CrMn2 (Fd-3m) | vdW-DF3-opt1 | density of states within about 0.2 eV of the Fermi energy: 1.413 states/eV per atom
selenium(VI) fluoride (SeF6) (Im-3m), P = 6 GPa | r2SCAN+D3(BJ) | conduction-band effective mass: 0.72 m_e